Task: estimate the PET-OMAD-S (machine-learned potential) result for monoclinic yttrium scandium aluminum nitride Y3Sc2Al3N8 (Cm, monoclinic).
Answer: ΔE_f -1.6 eV atom⁻¹

Task: estimate the GGA-PBE result for orthorhombic Pr-Ni-Sn compound PrNiSn3 (Cmcm, orthorhombic).
Answer: ΔE_f -0.4 eV atom⁻¹

Q: What does GGA-PBE give for tetragonal GeAs2S2Te2 (I-4m2, tetragonal)?
A: The ΔE_f is 0.1 eV atom⁻¹.

Q: What does MACE-MPA-0 (machine-learned potential) give for trigonal Ti2Si3C5 (P3m1, trigonal)?
A: The ΔE_f is -0.2 eV atom⁻¹.

Task: estimate the revPBE result for tetragonal CaPbHfTiO6 (P-42_1m, tetragonal) (remark: doubtful: it includes the strain energy of another functional's geometry).
Answer: ΔE_f -2.6 eV atom⁻¹

Q: What does MACE-MPA-0 (machine-learned potential) give for tetragonal cadmium tin oxide CdSnO2 (P4/nmm, tetragonal)?
A: The ΔE_f is -1.1 eV atom⁻¹.

Q: What does GGA-PBE give for cubic niobium nickel boride Nb2Ni21B6 (Fm-3m, cubic)?
A: The ΔE_f is -0.3 eV atom⁻¹.

Task: estimate the LDA result for orthorhombic tungsten molybdenum rhenium selenide W2MoReSe8 (Pmm2, orthorhombic) (remark: doubtful: it includes the strain energy of another functional's geometry).
Answer: ΔE_f -0.5 eV atom⁻¹

Task: estimate the vdW-DF2 result for hexagonal lutetium gallium oxide LuGaO3 (P6_3/mmc, hexagonal).
Answer: ΔE_f -2.9 eV atom⁻¹

Task: estimate the PW91 result for cubic lithium sodium arsenide Li2NaAs (Fm-3m, cubic).
Answer: ΔE_f -0.6 eV atom⁻¹

Task: estimate the LAK result for tetragonal Ti-Ru-Rh-Al compound Ti2Ru4RhAl3 (P4mm, tetragonal) (remark: doubtful: it includes the strain energy of another functional's geometry).
Answer: ΔE_f -0.9 eV atom⁻¹

Q: What does GGA-PBE give for monoclinic cobalt palladium silicide CoPd3Si4 (Pm, monoclinic)?
A: The ΔE_f is -0.5 eV atom⁻¹.

Task: estimate the r²SCAN result for MnFe2Ni9 (P-3m1) (remark: doubtful: it includes the strain energy of another functional's geometry).
Answer: ΔE_f -0.2 eV atom⁻¹

Task: estimate the PET-OMat-S (machine-learned potential) result for rhombohedral Hf2Zr2C3N (R-3m, rhombohedral).
Answer: ΔE_f -1.2 eV atom⁻¹

Q: What does PET-OMat-S (machine-learned potential) give for rhombohedral Al4NPSb2 (R3m, rhombohedral)?
A: The ΔE_f is -0.2 eV atom⁻¹.

Q: What does GGA-PBEsol give for B-type yttrium oxide?
A: The ΔE_f is -3.6 eV atom⁻¹.
Experimentally, Y2O3 (cubic, Ia-3) has a formation enthalpy of -455.4 kcal/mol (298 K).

Q: What does GGA-PBE give for rhombohedral As8S9 (R-3m, rhombohedral) (remark: doubtful: it includes the strain energy of another functional's geometry)?
A: The ΔE_f is -0.1 eV atom⁻¹.

Q: What does PW91 give for SrPbHf2O6 (I4mm) (remark: doubtful: it includes the strain energy of another functional's geometry)?
A: The ΔE_f is -3.0 eV atom⁻¹.

Task: estimate the r²SCAN+D4 result for orthorhombic AgCuAs2Te2 (Pmn2_1, orthorhombic).
Answer: ΔE_f 0.0 eV atom⁻¹

Task: estimate the RPBE result for TaSiC2 (P3m1) (P3m1 order with 12% unlike pairs) (remark: doubtful: it includes the strain energy of another functional's geometry).
Answer: ΔE_f -0.1 eV atom⁻¹

Q: What does PBE+D3(BJ) give for Mo3VS8 (Imm2)?
A: The ΔE_f is -1.0 eV atom⁻¹.

Q: What does r²SCAN give for hexagonal zirconium aluminum carbide Zr4Al3C6 (P6_3/mmc, hexagonal) (remark: doubtful: it includes the strain energy of another functional's geometry)?
A: The ΔE_f is -0.8 eV atom⁻¹.

Q: What does r²SCAN give for orthorhombic Ta-Nb-W compound Ta2NbW3 (Cmmm, orthorhombic)?
A: The ΔE_f is -0.1 eV atom⁻¹.

Task: estimate the MACE-MPA-0 (machine-learned potential) result for trigonal Au-Co-In compound AuCo3In4 (P3m1, trigonal).
Answer: ΔE_f 0.3 eV atom⁻¹

Q: What does MACE-MPA-0 (machine-learned potential) give for tetragonal potassium lanthanum zirconium oxide KLaZr2O6 (I-42m, tetragonal)?
A: The ΔE_f is -3.3 eV atom⁻¹.

Q: What does PET-MAD-S 1.6 (machine-learned potential) give for hexagonal molybdenum rhenium selenide MoReSe4 (P-6m2, hexagonal) (remark: doubtful: it includes the strain energy of another functional's geometry)?
A: The ΔE_f is -0.4 eV atom⁻¹.

Task: estimate the LAK result for Hf3W3Zn4 (Amm2) (remark: doubtful: it includes the strain energy of another functional's geometry).
Answer: ΔE_f 0.2 eV atom⁻¹

Task: estimate the PBE+U result for triclinic V2InSbO6 (P1, triclinic).
Answer: ΔE_f -2.0 eV atom⁻¹

Q: What does LDA give for hexagonal indium gallium aluminum nitride InGaAlN3 (P6_3mc, hexagonal) (remark: doubtful: it includes the strain energy of another functional's geometry)?
A: The ΔE_f is -0.8 eV atom⁻¹.

Task: estimate the PET-OMat-S (machine-learned potential) result for rhombohedral HfMoCN (R3m, rhombohedral).
Answer: ΔE_f -0.8 eV atom⁻¹

Task: estimate the PET-MAD-S 1.6 (machine-learned potential) result for tetragonal lithium indium aluminum sulfide Li2InAlS4 (I-4, tetragonal).
Answer: ΔE_f -1.3 eV atom⁻¹

Task: estimate the GGA-PBEsol result for rhombohedral lanthanum gold mercury germanide La2Au4HgGe (R-3m, rhombohedral).
Answer: ΔE_f -0.6 eV atom⁻¹